Computed values

Formula  Space group  Method  Result
NbScRa2O6  Fm-3m  DFT-r2SCAN  average volume of radium atoms by Bader partitioning 24.0 Å3; average volume of scandium atoms by Bader partitioning 8.5 Å3; average volume of niobium atoms by Bader partitioning 8.9 Å3; average volume of oxygen atoms by Bader partitioning 13.2 Å3
Ba3Si2N2  P21/m  r2SCAN+rVV10  average volume of barium atoms by Bader partitioning 28.1 Å3; average volume of silicon atoms by Bader partitioning 27.1 Å3; average volume of nitrogen atoms by Bader partitioning 18.6 Å3
NbTa15  Cmmm  DFT-r2SCAN  average volume of tantalum atoms by Bader partitioning 18.1 Å3; average volume of niobium atoms by Bader partitioning 16.9 Å3
Al4ZnAg3La2  P-4m2  DFT-r2SCAN  average volume of lanthanum atoms by Bader partitioning 23.4 Å3; average volume of silver atoms by Bader partitioning 28.8 Å3; average volume of zinc atoms by Bader partitioning 21.4 Å3; average volume of aluminum atoms by Bader partitioning 14.0 Å3
Fe9Ta2La  R-3m  DFT-r2SCAN  average volume of lanthanum atoms by Bader partitioning 18.9 Å3; average volume of tantalum atoms by Bader partitioning 16.1 Å3; average volume of iron atoms by Bader partitioning 13.4 Å3
AlIn2La  P4/mmm  DFT-r2SCAN  average volume of lanthanum atoms by Bader partitioning 23.3 Å3; average volume of indium atoms by Bader partitioning 27.2 Å3; average volume of aluminum atoms by Bader partitioning 23.9 Å3
CaLa3Pd8  R3m  DFT-r2SCAN  average volume of calcium atoms by Bader partitioning 13.5 Å3; average volume of lanthanum atoms by Bader partitioning 21.1 Å3; average volume of palladium atoms by Bader partitioning 19.9 Å3
Cs6H5Br  C2/m  r2SCAN+rVV10  average volume of cesium atoms by Bader partitioning 42.6 Å3; average volume of hydrogen atoms by Bader partitioning 21.5 Å3; average volume of bromine atoms by Bader partitioning 45.1 Å3
Pt5CaSi2  Immm  DFT-r2SCAN  average volume of calcium atoms by Bader partitioning 13.0 Å3; average volume of platinum atoms by Bader partitioning 20.2 Å3; average volume of silicon atoms by Bader partitioning 9.1 Å3
CuCs2Br7  I4/mmm  r2SCAN+rVV10  average volume of cesium atoms by Bader partitioning 40.4 Å3; average volume of copper atoms by Bader partitioning 11.5 Å3; average volume of bromine atoms by Bader partitioning 35.1 Å3
Pd2Mg2Ca  I4/mmm  DFT-r2SCAN  average volume of calcium atoms by Bader partitioning 15.0 Å3; average volume of magnesium atoms by Bader partitioning 7.2 Å3; average volume of palladium atoms by Bader partitioning 37.4 Å3
Rh3Ni3Mn2  Pmmm  DFT-r2SCAN  average volume of manganese atoms by Bader partitioning 10.0 Å3; average volume of nickel atoms by Bader partitioning 11.4 Å3; average volume of rhodium atoms by Bader partitioning 15.4 Å3